rigid-ion Morse (force field) run on MnGeO3 [R3c] (remark: doubtful) finished: shear modulus (Hill average) = 114.4 GPa, Young's modulus (Hill average) = 290.7 GPa, Poisson's ratio (Hill average) = 0.270, longitudinal speed of sound in a polycrystal = 7.879 km/s, transverse speed of sound in a polycrystal = 4.421 km/s, elastic Debye temperature = 680.8 K [observed: MnGeO3 (ilmenite structure, R-3): longitudinal speed of sound 6.96 km/s (polycrystal), transverse speed of sound 3.61 km/s (polycrystal); MnGeO3 (orthopyroxene (enstatite type), Pbca): Debye temperature 230 K (calorimetric, from heat capacity between 15.6 and 29 K)]